Simulation summary

[PBEsol] Sr2AuAs (space group Fm-3m, #225): computed Eg = 0.4 eV